Simulation summary

crystal  symmetry  system  theory  remark  result
α-Ga₂O₃ (R-3c) containing 2.6×10²¹ cm⁻³ substitutional Hf on Ga sites (6.25% site fraction)  -  periodically doped with neutral impurities, r2SCAN cell parameters from before doping, excluding SOC  TASK on r2SCAN geometries  not checked against measurements  dopant scattering potential for electrons (rms matrix element times cell volume, between states 0.86 Å⁻¹ apart and 1.91 eV from the band edge) 24 eV Å³
Ga₂O₃ with an amorphous structure  -  reaction Ga-O + NH3 → Ga-NH2 + H-O of one molecule with one Ga-O bond, attack on the Ga of one GaO4 unit, at a 1.79 Å bond selected for a low-lying TS and product, leaving O shared by 2 Ga at an angle of 103°  rev-vdW-DF2 on r2SCAN+rVV10 geometries  not checked against measurements; a learned potential made the glass; other bonds change too; the search is unsure in glasses with a metal; includes a lasting rearrangement of the glass  energy of the molecule beside the bond before it reacts (relative to the free gas and the empty glass) -1.06 eV
wurtzite aluminum nitride  P6₃mc, no. 186  vacancy–lithium defect pair (VN–LiAl), charge +2, spin 1/2, about Cs symmetry, nucleus: Al with 4 N at 1.87 to 1.88 Å, 1.88 Å from the atom with the most spin  r2SCAN on HSE06 geometries  the isotropic part lacks core polarization  isotropic ²⁷Al hyperfine coupling a -26.1 MHz; axial ²⁷Al hyperfine coupling b (A∥ = a + 2b) 1.04 MHz
luzonite-type AlGa₃As₄  -  interstitial nitrogen (Nᵢ), ordered alloy  r²SCAN  this charge state isn't settled  distance from the N atom to its nearest neighbour, As (charge +1) 1.77 Å
Al₂SiO₅ with an amorphous structure  -  reaction Al-O + NH3 → Al-NH2 + H-O of one molecule with one Al-O bond, one site chosen for a low-lying TS, d(Al–O) = 1.7 Å, ∠Al–O–Al = 126°, 4 O on the attacked Al, 2 Al on the leaving O  r2SCAN+rVV10  a learned potential made the glass; other bonds change too  zero-point correction to the energy of the molecule beside the bond before it reacts (relative to the free gas and the empty glass) 0.17 eV
theta-Al2O3  C2/m  vacancy of Al, on the Al site with 4 O neighbours at a mean 1.77 Å, net spin 1 μB at charge -2 and 0 μB at charge -3  HISS  an unsure charge correction; such values missed their lab check  relaxation energy (charge -2, from the geometry of charge -3) 1.59 eV; Huang Rhys factor (charge -2, from the geometry of charge -3) 23; effective phonon energy (charge -2, along the -2/-3 configuration coordinate) 63 meV; relaxation energy (charge -3, from the geometry of charge -2) 1.61 eV; Huang Rhys factor (charge -3, from the geometry of charge -2) 22; effective phonon energy (charge -3, along the -2/-3 configuration coordinate) 68 meV
GaN(0001), with three F for every four top Ga atoms  -  ligand transfer F* + AlCl(CH3)2 → CH3* + AlFCl(CH3), which hands CH3 to a top Ga atom (originally bonded to 3 N and 3 F), 1.40 nm² cell  ωB97M-V//r2SCAN+rVV10  r2SCAN+rVV10 missed its lab check on barriers; a barrierless path may exist; a bond has opened before the start, over an unknown barrier; other bonds change too; the polar slab has an unscreened field  activation barrier (from the adsorbed state) 0.13 eV; overall barrier (largest rise from any state to a later one, desorption included) 3.60 eV
zinc-blende CdTe  F-43m  Sb on Cd's site, net spin 0 μB at charge +1 and 1 μB at charge 0  HSE06  one vibration describes it poorly; from an extrapolated curve; such values missed their lab check  Huang Rhys factor (charge 0, from the geometry of charge +1) 110
Al-doped α-Ga₂O₃ (space group R-3c), 1.56% Al on the Ga sublattice, 6.5×10²⁰ cm⁻³  -  periodically doped with neutral impurities, r2SCAN cell parameters from before doping, excluding SOC  TASK on r2SCAN geometries  not checked against measurements  calculated band gap of the undoped host 4.573 eV; calculated gap between the doped cell's filled and empty bands (at the sampled k-points) 4.589 eV
reaction Ir(EtCp)(cod)* → Ir(EtCp)* + cod* on Ir(211) precovered with 7.7 O per nm²  -  1.82 nm² cell, cod: 1,5-cyclooctadiene  rev-vdW-DF2  this method missed its lab check on clean surfaces' barriers  activation barrier from the adsorbed reactant 1.42 eV
amorphous Ga-Zn-O with Ga:Zn = 2:1  -  O atom (neighbours Ga at 1.85 Å (which has 4 O), Ga at 1.88 Å (5 O), Ga at 1.93 Å (4 O); 2.61 Å from the defect) at an O vacancy (charge 0; the missing O was bonded to 2 Ga and 1 Zn; nearest metals Ga at 1.4 Å, Zn at 1.7 Å, Ga at 1.8 Å, Zn at 3.3 Å and Ga at 3.5 Å)  r2SCAN with a full core hole  such values missed their lab check; a learned potential made the glass  shift of the onset of the O K-edge absorption (relative to the same atom without the defect) -0.68 eV; shift of the centroid of the O K-edge absorption (relative to the same atom without the defect) -0.07 eV
m-zirconia  -  fluorine–niobium defect pair (Fᵢ–Nb_{Zr}), charge -1, spin 1/2, about C1 symmetry, nucleus: O with 3 Zr at 2.16 to 2.26 Å and 1 Nb at 2.19 Å, 2.19 Å from the atom with the most spin  DD-PBE0 on HSE06 geometries  -  isotropic ¹⁷O hyperfine coupling a 0.67 MHz; axial ¹⁷O hyperfine coupling b (A∥ = a + 2b) -3.67 MHz; quadrupole coupling eQVzz/h of ¹⁷O -0.89 MHz; net spin on the atom (in its Voronoi cell) 0.035 electrons